First-principles data

At the DFT (r2SCAN) level, Hf3ZnAl2 [P4/mmm] shows a bare conduction-electron plasma energy Ep of 4.86 eV, a lowest of the three principal unscreened plasma energies of 3.68 eV, a lowest plasmon excitation energy of 16.79 eV, a plasmonic quality factor −ε1/ε2 at 633 nm of 0.03, a fraction of incident sunlight absorbed by an opaque specimen of 42 % and a daylight transmittance of a 10 nm film of 28 %.
At the DFT (r2SCAN) level, CaRuSb [P4/nmm] shows an enthalpy of formation of -0.63 eV/atom.
According to DFT (r2SCAN), Zr2RhIrGe2 [Pmc21] has a N(EF) with SOC of 0.60 per eV per atom.
At the r2SCAN+rVV10 level, C14H32B2CoO18 [P-1] shows an avg. Bader charge (Co) of 1.47 e, an avg. Bader charge (H) of 0.49 e, an avg. Bader charge (B) of 2.30 e, an avg. Bader charge (C) of 0.12 e and an avg. Bader charge (O) of -1.31 e.
According to DFT (r2SCAN), SrInGa3 [Cmcm] has a V/N of 23.7 Å3/atom.
According to r2SCAN+rVV10, Ba2Sn2As2P [C2/m] has a mean ε2 over 800–2500 nm (interband only, no Drude term) of 7.2.
According to r2SCAN+U, vanadium dioxide (VO2) [Pca21] has an effective mass of electrons of 2.00 mₑ.
At the hybrid DFT (HSE06) level, Ta3AsTe3 [P63/m] shows a computed energy gap including spin-orbit interaction of 0.00 eV.
According to DFT (r2SCAN), MgAg8Ga2 [C2/m] has a σ_abs/V for a small spherical nanoparticle in water at λ = 400–700 nm of 17 μm²/μm³ and a σ_abs/V for a small spherical nanoparticle in water at λ = 700–1350 nm of 2.5 μm²/μm³.
According to r2SCAN+rVV10, BaIrBi2 [Cmcm] has an occupation n_6p per Bi atom of 3.6 and a bismuth 6p band centre (filled states only, Fermi level at zero) of -3.05 eV.
According to DFT (r2SCAN), Nb3V8Ru [R3m] has an orbital-resolved DOS at EF for Nb 4d (eV⁻¹ per Nb atom) of 0.42, an orbital-resolved DOS at EF for V 3d (eV⁻¹ per V atom) of 0.54 and an orbital-resolved DOS at EF for Ru 4d (eV⁻¹ per Ru atom) of 0.59.
According to DFT (r2SCAN), Ti2FeGa2 [I41/amd] has an occupation n_3d per Ti atom of 2.9, a titanium 3d band centre (filled states only, Fermi level at zero) of -1.84 eV, an occupation n_3d per Fe atom of 7.0, an iron 3d band centre (filled states only, Fermi level at zero) of -1.77 eV, an occupation n_4s per Ga atom of 1.2 and a gallium 4s band centre (filled states only, Fermi level at zero) of -7.03 eV.
According to r2SCAN+rVV10, Mn3TeS8 [R-3m] has a K0 of 39 GPa.
At the DFT (r2SCAN) level, ScPd6Zn5 [Cmmm] shows a CIE L* of 77, a CIELAB a* of 3, a CIELAB b* of 2 and a C* of 4.
According to DFT (r2SCAN), Sr2Rh2Ga [C2/c] has a single-crystal elastic constant C11 of 104 GPa, a single-crystal elastic constant C12 of 47.4 GPa, a single-crystal elastic constant C13 of 61.2 GPa, a single-crystal elastic constant C22 of 89.2 GPa, a single-crystal elastic constant C23 of 46.3 GPa and a single-crystal elastic constant C33 of 115 GPa.
According to r2SCAN+U+rVV10, Tl2VCl3F [Immm] has a magnetic moment of 0.00 μB per atom.